PBEsol+D3 predicts that ordered Cd$_{0.5}$Hg$_{0.5}$S$_{0.5}$Te$_{0.5}$ [P3m1, no. 156] (+1% [0001] uniaxial strain) has a lowest optical phonon at the zone centre (negative if imaginary) of 15.60 cm⁻¹.